Computed values

r2SCAN+rVV10 run on anatase TiO2 with 3 B for Ti and 1 interstitial B in 12 formula units, lowest arrangement found, stress-free, space group P1, the ideal anatase cell's axes a ≤ b (remark: this method missed its lab check) finished: polar soft-mode frequency ωSM along a = 436 cm⁻¹, soft-mode wavenumber along b = 112 cm⁻¹, soft TO mode frequency for E ∥ c = 442 cm⁻¹, a-axis soft-mode contribution normalized to the a-axis ionic dielectric constant = 0.13, soft-mode fraction of the ionic dielectric tensor component ε_ion,bb = 0.06, c-axis soft-mode contribution normalized to the c-axis ionic dielectric constant = 0.10
r2SCAN+rVV10 run on RbNbO3 with the perovskite structure, stress-free, space group Amm2, pseudocubic axes a ≤ b ≤ c (remark: this method missed its lab check; the perovskite cell is probably only metastable; the soft mode is very sensitive to the pseudopotentials; the cell is polar, so this may be a frozen ferroelectric's response; one mode may be slightly unstable) finished: polar soft-mode frequency ωSM along a = 42 cm⁻¹, soft-mode wavenumber along b = 315 cm⁻¹, soft TO mode frequency for E ∥ c = 315 cm⁻¹, a-axis soft-mode contribution normalized to the a-axis ionic dielectric constant = 0.99, soft-mode fraction of the ionic dielectric tensor component ε_ion,bb = 0.40, c-axis soft-mode contribution normalized to the c-axis ionic dielectric constant = 0.40